DFT results

Compound  Symmetry  Theory  Remark  Energy of mixing from SiC and SiGe in the P63mc structure [meV/atom]
CGeSi2  P63mc, #186  AM05  doubtful: it includes the strain energy of another functional's geometry  469.1